Calculated properties

formula  case  theory  remark  splitting of the top two valence bands at K [meV]  mean electrostatic potential at the upper layer's atoms minus the lower's [mV]
bilayer of H-WSeTe (Se-W-Te from the bottom) on H-WSeTe (Te-W-Se from the bottom) in AbA BcB stacking  stacking order: bottom → top, anions: uppercase  HSE06 on r2SCAN+rVV10 geometries  not checked against measurements  66  -61.2